{"formula": "Ga on Si's site near the interface of Si3N4 on the polar faces of GaN", "case": "4.0 Å into the amorphous Si3N4 from interface 1, the Ga face, (0001), of GaN against Si3N4, at a site bonded to 4 N", "xc": "r²SCAN", "remark": "one site in one model; a metastable level in HSE06; the glass itself may hold the carrier; its rebonding leaves an atom further out short of a bond; involves a charge at which the stack's own anions bond to each other; the same calculation in HSE06 missed its lab check", "energy of the +1/0 transition level relative to the valence-band edge of GaN [eV]": 1.53}